r2SCAN+rVV10 predicts that an inhibitor layer of benzotriazole (bound by benzotriazole → C6H5N3*) on bare (110) face of tungsten (A = 1.48 nm², θ = 0.7 molecules nm⁻²) (remark: sensitive to the site) has a mean surface-adsorbate C-W bond length of 2.43 Å, a mean surface-adsorbate N-W bond length of 2.14 Å, an average Bader charge on each molecule's largest adsorbed fragment of -2.75 e and a Δμ per cell vs. the uninhibited surface (positive for positive end outward) of 0.50 e Å.